Calculations on Rh replacing Hf (RhHf) in Hf1 O4 Zr1 in Pc, No. 7 (net spin 1 μB at charge -4 and 0 μB at charge -5, in a metastable form at charge -5) with HSE (remark: it has rearranged away from the named sites; one charge is never the lowest (negative U); such values missed their lab check) yield a relaxation energy in charge state -4, from the equilibrium geometry of charge state -5 of 1.14 eV, a S (q = -4, from the q = -5 geometry) of 40, an effective mode energy in charge state -4, one-dimensional -4/-5 configuration coordinate of 23 meV, a relaxation energy in charge state -5, from the equilibrium geometry of charge state -4 of 1.12 eV, a S (q = -5, from the q = -4 geometry) of 37 and an effective mode energy in charge state -5, one-dimensional -4/-5 configuration coordinate of 25 meV.
With B3LYP-D4/C-PCM with no outer waters, we obtain for [CuI2(H2O)]- in aqueous media (distorted trigonal planar, singlet) a harmonic wavenumber of the highest-frequency mode of 3835 cm⁻¹.